First-principles data

* Al3Cu4 (I4/mmm), +0.5% [001] uniaxial strain: PBEsol average DOS within approximately ±0.2 eV of the Fermi level 0.193 states/eV per atom, strain-induced change in total energy 0.084 meV/atom